First-principles data

When an As dangling bond (backed by two Ga and one Al) near the interface of Al2O3 on As-terminated GaAs(001) (1.0 Å into the GaAs from interface 2, the lower As-terminated (001) face of GaAs against Al2O3, total charge 0, reaction: As-H + H2O → As-OH + H2) is calculated with HSE06 (remark: one path at one site in one model; more than one step, with one saddle converged; not checked against measurements), the saddle-point energy measured from the neutral passivated site and a gas-phase H₂O molecule at infinite separation is 2.82 eV. We ran RPBE on a Si dangling bond (backed by three C) near the interface of nitrided SiO2 on the polar faces of 4H-SiC (0.7 Å into the 4H-SiC from interface 1, the Si face, (0001), of 4H-SiC against nitrided SiO2, total charge 0, reaction: Si-F + H2O → Si-OH + HF) (remark: one path at one site in one model; an end point may not be fully relaxed; not checked against measurements) and found that its saddle-point energy measured from the neutral passivated site and a gas-phase H₂O molecule at infinite separation is 2.34 eV and its product-state energy referenced to the isolated neutral passivated defect and gaseous H₂O is 0.56 eV.